Computed values

| Crystal | Space group | Method | Energy of formation [eV/atom] |
|---|---|---|---|
| RuLa₃N₅ | P4/ncc, no. 130 | r2SCAN+rVV10 | -1.08 |